amorphous Ga-Zn oxide (Ga:Zn = 5:1), Ga atom (with a share of the trapped electrons; neighbours O at 1.85, 1.94, 2.01 and 2.19 Å; nearest metal Ga at 2.49 Å; 1.51 Å from the defect) at an O vacancy (charge 0; the missing O was bonded to 3 Ga; nearest metals Ga at 1.5 Å, Ga at 1.5 Å, Ga at 2.0 Å, Ga at 3.2 Å and Zn at 3.3 Å) by r2SCAN (remark: not checked against measurements; a learned potential made the glass; with the core hole its sign may differ) -> initial-state Ga 1s binding-energy shift (relative to its element's mean in the defect-free film) -0.32 eV, initial-state Ga 1s binding-energy shift (relative to the same atom without the defect) -0.45 eV
amorphous In-Ga oxide (In:Ga = 1:5), Ga atom (bonded to 5 O; to 4 O without the defect; 3.91 Å from the defect) at interstitial H (charge -1; as a hydroxyl; nearest metals Ga at 2.5 Å, In at 2.7 Å, Ga at 2.7 Å, Ga at 2.9 Å and Ga at 2.9 Å) by r2SCAN (remark: not checked against measurements; a learned potential made the glass; metals trap two of the electrons, and in HSE06 such forms are almost never as stable as charge +1; without the cell's charged background, about 0.2 eV higher per unit of positive charge; with the core hole its sign may differ) -> initial-state Ga 1s binding-energy shift (relative to its element's mean in the defect-free film) 0.26 eV, initial-state Ga 1s binding-energy shift (relative to the same atom without the defect) 0.11 eV